Simulation summary

the AlH₃Cl/Co(0001) adsorption system was studied in r²SCAN+rVV10//rev-vdW-DF2 (remark: the same calculation in rev-vdW-DF2 missed its lab check), where its formation energy referenced to solid Al and gas-phase HCl and H₂ equals -3.41 eV.

an isolated neutral Tc–Ba atom pair (lowest electronic state identified) was studied in scalar-relativistic r²SCAN, where its energy of the next electron configuration found above the lowest at 0.4 Å separation equals 0.99 eV, its energy of the next electron configuration found above the lowest at 0.7 Å separation equals 0.19 eV, its energy of the next electron configuration found above the lowest at 0.8 Å separation equals 0.13 eV, its energy of the next electron configuration found above the lowest at 1.2 Å separation equals 0.89 eV, its energy of the next electron configuration found above the lowest at 1.3 Å separation equals 0.30 eV and its energy of the next electron configuration found above the lowest at 1.4 Å separation equals 0.37 eV.

dissociation of adsorbed CH₃OH into adsorbed CH₃O and an adsorbed H atom on Ni-terminated δ-Ni₂Si(100) (axes b < a < c) was studied in RPBE//rev-vdW-DF2, where its forward activation barrier from the adsorbed reactant equals 1.12 eV and its ETS relative to the gas-phase reactant equals 0.79 eV.

Within DLPNO-CCSD(T)/CBS//B3LYP-D4 plus ωB97M-V/SMD solvation, the aqueous-phase scission of the Si-C linkage by F⁻ in the Si(OSiH₃)(OH)₂-CH₃ cluster representing a low-κ organosilicate dielectric (associative attack at 1 molar etchant, with 3 more water molecules included explicitly) (remark: this method missed its lab check; the change with temperature is unreliable) is found to have a per-bond log10 TST rate (rate in s⁻¹) for 1 M etchant at T = 80 °C of -13.4.